compound  functional  remark  result
CHC(a) → CH(a) + C(a) on the ruthenium (0001) surface  harmonic transition-state theory on optB88-vdW//rev-vdW-DF2  the same calculation in rev-vdW-DF2 missed its lab check on barriers  log10 of the forward rate constant in s⁻¹ at 200 °C 2.2; log10 of the forward rate constant in s⁻¹ at 300 °C 4.0; log10 of the forward rate constant in s⁻¹ at 400 °C 5.4; common logarithm of the rate constant of the back reaction in s⁻¹ per site, at 300 °C and unit coverages 1.1
dissociation of adsorbed NH into adsorbed H and N on Mo(111)  harmonic transition-state theory on rev-vdW-DF2  this method missed its lab check on barriers  log10 of the forward rate constant in s⁻¹ at 200 °C 6.6; log10 of the forward rate constant in s⁻¹ at 300 °C 7.8; log10 of the forward rate constant in s⁻¹ at 400 °C 8.6; common logarithm of the rate constant of the back reaction in s⁻¹ per site, at 300 °C and unit coverages 3.5
the reaction CO2* → CO* + O* on Al/Ni-terminated NiAl(110)  harmonic transition-state theory on r²SCAN+rVV10//rev-vdW-DF2  the same calculation in rev-vdW-DF2 missed its lab check on barriers  log10 of the forward rate constant in s⁻¹ at 200 °C 5.9; log10 of the forward rate constant in s⁻¹ at 300 °C 7.2; log10 of the forward rate constant in s⁻¹ at 400 °C 8.2; common logarithm of the rate constant of the back reaction in s⁻¹ per site, at 300 °C and unit coverages 0.4; common logarithm of the reaction probability per molecule striking the surface from the gas at 300 °C -1.5
ring opening of adsorbed cyclo[C(O)CCHCHCHCCH2CH2] to CCHCHCHCCH2CH2CO* on Rh(211)  harmonic transition-state theory on r²SCAN+rVV10//rev-vdW-DF2  the same calculation in rev-vdW-DF2 missed its lab check on barriers; the slab's lower magnetic state isn't used  log10 of the forward rate constant in s⁻¹ at 200 °C 3.7; log10 of the forward rate constant in s⁻¹ at 300 °C 5.3; log10 of the forward rate constant in s⁻¹ at 400 °C 6.5; log10(k_rev/s⁻¹) at 300 °C 0.2